Calculated properties

DFT (LDA) run on InB3As4 [P-4m2] (remark: without LO-TO splitting) finished: ω_max(Γ) = 671 cm^-1
DFT-PBEsol run on Ba2LaRuO6 [R-3], ε_[11-20] = -2%, uniaxial (remark: not the ground state; without LO-TO splitting) finished: ω_max(Γ) = 729 cm^-1
DFT-r2SCAN run on ZnHg4Se4Te [I-4m2] (remark: without LO-TO splitting) finished: ω_max(Γ) = 191 cm^-1
DFT-r2SCAN run on YAgSSe [Cmm2], ε_[010] = +1.5%, uniaxial (remark: without LO-TO splitting) finished: ω_max(Γ) = 300 cm^-1
WC run on CaNiPb [P4/nmm] (remark: without LO-TO splitting) finished: ω_max(Γ) = 187 cm^-1
DFT-r2SCAN run on In3NSb2 [P3m1] (remark: without LO-TO splitting) finished: ω_max(Γ) = 500 cm^-1
DFT (LDA) run on CsTiO6Br [P312] (remark: without LO-TO splitting) finished: ω_max(Γ) = 677 cm^-1
PET-MAD-S 1.6 (machine-learned potential) run on PtAgCu2 [I4/mmm] (remark: without LO-TO splitting) finished: ω_max(Γ) = 214 cm^-1
rVV10 run on MoN2F4 [P-1], under 4 GPa (remark: without LO-TO splitting) finished: ω_max(Γ) = 2322 cm^-1
PET-OMat-S (machine-learned potential) run on LaRuGe2 [R-3m], on the lattice of LaNiGe2 (remark: without LO-TO splitting) finished: ω_max(Γ) = 247 cm^-1
SOGGA11 run on InAl2As2Sb [Pm] (remark: without LO-TO splitting) finished: ω_max(Γ) = 369 cm^-1
PET-OMAD-S (machine-learned potential) run on ScAlN2 [R3m], +3% isotropic strain within the (0001) plane (remark: without LO-TO splitting) finished: ω_max(Γ) = 666 cm^-1
DFT-PBEsol run on Ta2Ni4Al3Ga3 [I4/mmm], on the lattice of V2Ni4Al3Ga3 (remark: without LO-TO splitting) finished: ω_max(Γ) = 364 cm^-1
DFT (LDA) run on ScAuO2 [R-3m] (remark: without LO-TO splitting) finished: ω_max(Γ) = 686 cm^-1
PET-OMat-S (machine-learned potential) run on Mg3TiPd4 [P4/mmm] (remark: without LO-TO splitting) finished: ω_max(Γ) = 278 cm^-1
MACE-MPA-0 (machine-learned potential) run on VWRhAu [Pmmm] (remark: without LO-TO splitting) finished: ω_max(Γ) = 203 cm^-1